Within PET-MAD-S 1.6 (machine-learned potential), LaLuIr4B4N2 (Cmmm) (remark: doubtful: the cell and its end members may not have kept one structure) is found to have an energy of mixing from LaIr2B2N and LuIr2B2N in the I4/mmm structure of 3.853 meV/atom.